Computed values

r2SCAN+rVV10 run on amorphous La2Si2O7, reaction La-O + HF → La-F + H-O of one molecule with one La-O bond, at one 2.36 Å bond picked for a low transition state and for a low product, with the attacked La bonded to 7 O, and the leaving O to 3 La at angles of 109° and 110° to the bond, in the product (remark: a learned potential made the glass; other bonds change too; the molecule falls apart with no barrier; the attacked bond doesn't fully break) finished: Bader charge of the attacked La = 2.25 e, Bader charge of the leaving O = -1.36 e, Bader charge of the molecule's F = -0.82 e, Bader charge of the transferred H = 0.62 e
r2SCAN+rVV10 run on LaAlO3 in the amorphous state, reaction La-O + H2O → La-OH + H-O of one molecule with one La-O bond, at one 2.22 Å bond picked for a low transition state and for a low product, with the attacked La bonded to 6 O, and the leaving O to 3 La at angles of 118° and 127° to the bond, before the molecule comes (remark: a learned potential made the glass) finished: Bader charge of the attacked La = 2.17 e, Bader charge of the leaving O = -1.34 e
r2SCAN+rVV10 run on La2O3 in the amorphous state, reaction La-O + HF → La-F + H-O of one molecule with one La-O bond, at one 2.48 Å bond picked as typical, with the attacked La bonded to 7 O, and the leaving O to 4 La at angles of 93°, 98° and 103° to the bond, before the molecule comes (remark: a learned potential made the glass) finished: Bader charge of the attacked La = 2.07 e, Bader charge of the leaving O = -1.40 e